First-principles data

We ran r2SCAN+rVV10 on the etch step (*Si)2(*SiH)CF + HF(g) → (*Si)2CHF + *SiHF (HF breaking the C-Si dimer bond; C in place of the reacting Si atom) on Si(100)-(2×1):H with one H per dimer atom (1.18 nm² surface cell) and found that its C-H distance at the transition state (a bond that the reaction forms) is 1.70 Å, its Si-F distance at the transition state (a bond that the reaction forms) is 2.34 Å, its H-F distance at the transition state (a bond that the reaction breaks) is 1.00 Å, its C-Si distance at the transition state (a bond that the reaction breaks) is 3.11 Å and its lower bound on the transition state's imaginary frequency is 263 cm-1.